Calculated properties

Formula	Space group	Case	Method	Remark	Result
SrY₂Se₃	P3̄m1	-	r2SCAN	-	electron phonon coupling lambda 0.48; three lowest branches share of lambda 40 %; superconducting temperature 0.75 K; superconducting temperature anisotropic 1.0 K; superconducting temperature by McMillan's formula 0.84 K; superconducting temperature by Allen and Dynes formula 0.86 K
Rb₂CuCl₃	Pnma	electrons as charge carriers	r²SCAN with spin–orbit coupling	-	Seebeck coefficient at 300 K (doping 1e+18 per cm³) -386 μV/K; Seebeck coefficient at 300 K (doping 1e+19 per cm³) -197 μV/K; Seebeck coefficient at 300 K (doping 1e+20 per cm³) -65 μV/K
Sr₃GeN₃	R3̄	-	r2SCAN	-	static dielectric constant 15.8
Ca₂IrAl₃	P6₃/mmc	-	r2SCAN	-	root mean square Fermi speed 0.42 ×10⁶ m/s; coupling weighted logarithmic mean phonon energy 21 meV; coupling weighted root mean square phonon energy 24 meV; lambda times mean square phonon energy 250 meV²; phonon energy below which half of lambda lies 22 meV; highest phonon energy 49 meV
RhBr₃	C2/m	-	r²SCAN+rVV10	-	calculated band gap 1.42 eV
CsUO₂(NO₃)₃	R3̄c	-	r2SCAN	-	electronic permittivity 2.43; ionic permittivity 1.93; refractive index 1.56; birefringence 0.174; reflectance below the gap 0.048; electronic polarisability 20.4 Å³ per formula unit
AgGeTeO₆	C2/c	evaluated at temperature T = 300 K	r2SCAN	-	median speed (heat carriers along the best direction) 2.4 km/s; median lifetime (heat carriers along the best direction) 17 ps
Li₂C₆H₄O₈S₂·2H₂O	P1̄	electrons as charge carriers	r²SCAN with spin–orbit coupling	The electrons are so heavy that they may hop rather than move in bands, which the calculation assumes	Seebeck coefficient at 600 K (doping 1e+18 per cm³) -742 μV/K; Seebeck coefficient at 600 K (doping 1e+19 per cm³) -543 μV/K; Seebeck coefficient at 600 K (doping 1e+20 per cm³) -344 μV/K; Seebeck coefficient at 600 K (doping 1e+21 per cm³) -140 μV/K